Computed values

an As vacancy with added O near the interface of Al2O3 on Ga-terminated GaAs(001), 1.7 Å into the GaAs from interface 1, the upper cation-terminated (001) face of GaAs against Al2O3 | DFT-HSE06 (remark: one site in one model) | total spin moment in charge state -1 0.00 μB | shortest bond distance from the O atom, to a neighbouring Ga, charge state -1 1.973 Å | intrinsic atomic orbital (IAO) partial charge of O in charge state -1 -0.72 e